Computed values

| Crystal | Space group | Functional | Formation energy [eV/atom] |
|---|---|---|---|
| KTlPb2Br6 | #146 | PET-OMAD-S (machine-learned potential) | -1.16 |